Computed values

Crystal	Space group	Case	Theory	Remark	Binding energy E_b in the most energetically favorable arrangement identified (positive values indicate attraction) [eV]
molybdenum	Im3̄m	Cu-S complex formed by replacing two Mo atoms with one Cu and one S, supercell size: 108 sites	PBEsol on rescaled r2SCAN geometries	the same calculation in r2SCAN missed its lab check on indium's pairs in Cu and Ag	0.278